According to RPBE, a neutral In-on-Sb antisite (In$_\text{Sb}$) in ordered Sb$_{0.5}$As$_{1.5}$In in P$\bar{6}$m2, no. 187 (24-atom cell) has an average DOS within approximately ±0.4 eV of the Fermi level of 0.376 states/eV per atom.

According to revPBE, the PtNiGa$_2$ (110) surface in P4/mmm, no. 123 (8.5 Å film) has a theoretical band-gap energy of 0.0 eV.

At the LDA level, the PtCuSn$_2$ (10$\bar{1}$0) surface in P$\bar{3}$m1, no. 164 (10.6 Å film) shows an average DOS within approximately ±0.2 eV of the Fermi level of 0.473 states/eV per atom.

According to PBEsol, a neutral Ti vacancy defect (Vac$_\text{Ti}$) in Pb$_2$HfTiO$_6$ in P4mm, no. 99 (40-atom cell) has an average outward displacement of the defect's nearest neighbors of -0.179 Å and a largest atomic shift in the host crystal of 1.414 Å.

According to PET-OMAD-S (machine-learned potential), the WAs (10$\bar{1}$0) surface in P6$_3$mc, no. 186 (7.9 Å film) has a surface energy of 0.2 J m⁻².

According to HSE06, In$_2$Ga$_2$STe$_3$ in P3m1, no. 156 has a theoretical widest DOS gap near the Fermi level E$_F$ of 0.980 eV and a theoretical energy of the lowest unoccupied state relative to the highest occupied state of 0.980 eV.

According to PBEsol, Ta$_3$Hf$_5$Si$_8$ in Pmm2, no. 25 has an average DOS within approximately ±0.4 eV of the Fermi level of 0.495 states/eV per atom.

At the r²SCAN+D3(BJ) level, the LuInO$_3$ (10$\bar{1}$1) surface in R$\bar{3}$, no. 148 (9.2 Å film) (remark: doubtful: it includes the strain energy of another functional's geometry) shows a surface energy of 2.1 J m⁻².

At the r2SCAN level, Ti-site Ta (Ta$_\text{Ti}$) in C54 TiGe$_2$ in Fddd, no. 70 (12.5% Ta) shows an average DOS within approximately ±0.4 eV of the Fermi level of 0.326 states/eV per atom.

At the PBE level, NaNCO in Cm, no. 8 shows an atomic volume of 15 Å³ per atom.

At the WC level, CdAlCrS$_4$ in Imma, no. 74 (remark: doubtful: it includes the strain energy of another functional's geometry) shows an E$_f$ of -0.9 eV/atom.

At the PET-OMat-S (machine-learned potential) level, a neutral Ga interstitial in zinc-blende GaP in F-43m (32-atom cell, P-rich) shows an E$_f$ of 4.1 eV.

At the LDA level, the LaLuN$_2$ (110) surface in P4/mmm, no. 123 (5.0 Å film) shows a theoretical direct band gap of 0.146 eV.

At the PBEsol level, the (100) surface of KAg2AsO4 in I-42m (8.8 Å film) shows an ionization energy of 5.3 eV.

At the LDA level, Si-site Ga (Ga$_\text{Si}$) in ordered Si$_{0.5}$Sn$_{0.5}$ in R$\bar{3}$m, no. 166 (1 in 14) (remark: doubtful: it includes the strain energy of another functional's geometry) shows a substitution energy of 0.1 eV.

At the PBE+D3(BJ) level, ordered W$_{0.75}$Mo$_{0.25}$Se$_2$ in Pm, no. 6 shows an E$_f$ of -0.5 eV/atom.